With mBEEF, we obtain for WRu3Si4 in R3 a formation energy per atom of -0.5 eV atom⁻¹.